* Sr2PI (R-3m): PET-OMAD isochore slope dP/dT at 300 K computed with a machine-learned force field 1.89 MPa/K